{"compound": "Al4InSb5", "space_group": "I-4", "system": "carriers: holes", "method": "PBEsol, with HSE06's band energies", "hole mobility μh along the most favorable axis, calculated with full matrix elements [cm² V⁻¹ s⁻¹]": 490, "ab-plane hole mobility μh for tetragonal, trigonal or hexagonal symmetry [cm² V⁻¹ s⁻¹]": 490, "μp ∥ c (uniaxial crystal) [cm² V⁻¹ s⁻¹]": 460, "weighted hole mobility μw,h [cm² V⁻¹ s⁻¹]": 220, "hole transport relaxation time τh [fs]": 100, "magnitude of the thermoelectric power α for hole doping of 10¹⁸ cm⁻³ within that model [μV/K]": 380}
{"compound": "Y3RhO", "space_group": "Pnma", "method": "r2SCAN", "net magnetic moment μ [μ_B/atom]": 0.00}
{"compound": "Be2BPN4", "space_group": "Pc", "method": "HSE06", "lattice thermal conductivity along the most conductive direction at 300 K from the Boltzmann transport equation with HSE06 [W/m·K]": 239.75}
{"compound": "VCs2Se3(11-1) surface", "space_group": "C2/m", "method": "r2SCAN", "E_surf [J/m2]": 0.14}
{"compound": "beta-NaFeO2-type ZnGeN2", "method": "r2SCAN", "enthalpy of formation [eV atom⁻¹]": -0.32}
{"compound": "RhAlO3", "space_group": "C2/m", "method": "r2SCAN", "density ρ [g/cm^3]": 5.60, "formation energy with respect to competing phases [meV per atom]": 91, "E_coh per atom [eV atom⁻¹]": 5.54}
{"compound": "RhTe2", "space_group": "R-3m", "method": "vdW-DF-cx", "density ρ [g/cm^3]": 7.97, "formation energy with respect to competing phases [meV per atom]": 93, "Fermi-level density of states [per eV per atom]": 0.42, "expt.": "RhTe2 (pyrite, Pa-3): density = 8.84 g/cm³ (polycrystal)"}
{"compound": "Fe2MnO5", "space_group": "C2/c", "method": "r²SCAN+U", "cell volume per atom [Å3/atom]": 9.8}